First-principles data

a free-standing (001) film of 6 cation layers cut from monoclinic (P21/c) HfO2, 2×1 cell, bare, doped with 2 N for O and 1 O vacancy per 53 Å² cell, dopants in the second cation layer | r2SCAN on r2SCAN+rVV10 geometries (remark: the same calculation in r2SCAN+rVV10 missed its lab check) | segregation energy relative to the middle of the film (negative if favorable) -0.01 eV per N